First-principles data

crystal, space group, system, functional, remark, separation between vanadium and its 6th closest neighboring oxygen atom [Å], k_stretch(V–O) for the 6th nearest O [eV/Å²]
Ga1 In1 O4 Zn1, R3m, "vanadium dopant on an indium site, ordered host, defect in charge state +2", DFT-PBEsol, its small supercell probably lowers the symmetry, 2.15, -1.8